First-principles data

At the r²SCAN-D4/SMD//B3LYP-D4 level, [SiH2(BH3)(SiH2OH)]⁻ + CH3C(O)OOH → [SiH2(BH3)(OSiH2OH)]⁻ + CH3COOH (in water) (undissociated solutes at 1 mol L⁻¹ in pure water, no explicit solvent molecules) (remark: checked against only a few measurements) shows a Gibbs energy of reaction at 25 °C of -515.4 kJ/mol.
At the ωB97M-V/SMD//B3LYP-D4 level, the conversion of Y(OH)2(OYCl2(H2O))(H2O) into YCl2(OH)(H2O) and Y(OH)3(H2O) by reaction with H2O in water (undissociated solutes at 1 mol L⁻¹ in pure water, no explicit solvent molecules) (remark: checked against only a few measurements) shows a Gibbs energy of reaction at 25 °C of 39.2 kJ/mol and an electronic energy of reaction of 74.4 kJ/mol.
At the DLPNO-CCSD(T)/CBS//B3LYP-D4 plus ωB97M-V/SMD solvation level, the aqueous reaction Cl2 + Ge(OH)2(SiH3)2 → GeCl(OH)2(SiH3) + SiH3Cl (undissociated molecules at 1 mol/L in pure water, no explicit solvent) (remark: checked against only a few measurements) shows a Gibbs energy of reaction at 25 °C of -348.5 kJ/mol.
At the LC-ωPBE-D3(BJ)/SMD//B3LYP-D4 level, the aq. reaction producing H2O + Ge(OH)(GeH3)(SiH3)(OGeH3) from H2O2 + Ge(OH)(GeH3)2(SiH3) (undissociated solutes at 1 mol L⁻¹ in pure water, no explicit solvent molecules) (remark: checked against only a few measurements) shows a Gibbs energy of reaction at 25 °C of -359.7 kJ/mol.
At the ωB97M-V/SMD//B3LYP-D4 level, the aq. reaction producing NH3 + GaBrCl2(H2O) from HBr + GaCl2(NH2)(H2O) (undissociated solutes at 1 mol L⁻¹ in pure water, no explicit solvent molecules) (remark: checked against only a few measurements) shows a Gibbs energy of reaction at 25 °C of -14.8 kJ/mol and an electronic energy of reaction of -20.6 kJ/mol.
According to r²SCAN-D4/SMD//B3LYP-D4, the aq. reaction producing Ge(OH)(SiH3)(OSiH3)2 + SiH4 from H2O + Ge(SiH3)2(OSiH3)2 (undissociated solutes at 1 mol L⁻¹ in pure water, no explicit solvent molecules) (remark: checked against only a few measurements) has a Gibbs energy of reaction at 25 °C of -39.8 kJ/mol.
According to DLPNO-CCSD(T)/CBS//B3LYP-D4 plus ωB97M-V/SMD solvation, the aq. reaction producing GeH2F(OH) + SiH4 from HF + GeH2(OH)(SiH3) (undissociated solutes at 1 mol L⁻¹ in pure water, no explicit solvent molecules) (remark: checked against only a few measurements; the continuum hydrates HF too weakly) has a Gibbs energy of reaction at 25 °C of -58.4 kJ/mol.
According to r²SCAN-D4/SMD//B3LYP-D4, the aq. reaction producing H2O + SiF(OH)2(OSiH3) from H2O2 + SiF(OH)2(SiH3) (undissociated solutes at 1 mol L⁻¹ in pure water, no explicit solvent molecules) (remark: checked against only a few measurements) has a Gibbs energy of reaction at 25 °C of -534.8 kJ/mol.
According to ωB97M-V/C-PCM//B3LYP-D4, the aqueous reaction H2O + Si(OH)3(NHSiF3) → Si(OH)3(NH2) + SiF3(OH) (undissociated molecules at 1 mol/L in pure water, no explicit solvent) (remark: checked against only a few measurements) has a Gibbs energy of reaction at 25 °C of -35.0 kJ/mol.
At the ωB97M-V/SMD//B3LYP-D4 level, the reaction of Si(OH)3(OHf(OH)3) with HF in water to yield SiF(OH)3 and Hf(OH)4 (undissociated solutes at 1 mol L⁻¹ in pure water, no explicit solvent molecules) (remark: checked against only a few measurements; the continuum hydrates HF too weakly) shows a Gibbs energy of reaction at 25 °C of -19.0 kJ/mol and an electronic energy of reaction of -6.5 kJ/mol.
According to ωB97M-V/C-PCM//B3LYP-D4, the aqueous reaction NH3 + SiH2(GeH3)2 → SiH2(NH2)(GeH3) + GeH4 (undissociated molecules at 1 mol/L in pure water, no explicit solvent) (remark: checked against only a few measurements) has a Gibbs energy of reaction at 25 °C of -20.1 kJ/mol.
At the DLPNO-CCSD(T)/CBS//B3LYP-D4 plus ωB97M-V/SMD solvation level, the reaction of Sn(OH)3(OSi(OH)3) with HF in water to yield Si(OH)4 and SnF(OH)3 (undissociated solutes at 1 mol L⁻¹ in pure water, no explicit solvent molecules) (remark: checked against only a few measurements; the continuum hydrates HF too weakly) shows a Gibbs energy of reaction at 25 °C of -26.1 kJ/mol.